First-principles data

1. diamond cubic Si (space group Fd-3m), Pt on Si's site next to Sn on Si's site, charge -1, spin 1/2, about C1 symmetry, nucleus: Si with 4 Si at 2.35 to 2.37 Å, 3.86 Å from the atom with the most spin: PBEsol on HSE06 geometries (remark: not a gapped ground state in this method; sensitive to the k-mesh; rough, as it's sensitive to the k-mesh; the isotropic part lacks core polarization) isotropic HFCC of ²⁹Si -9.94 MHz, anisotropic part b of the silicon-29 hyperfine interaction (where A∥ = a + 2b) -1.36 MHz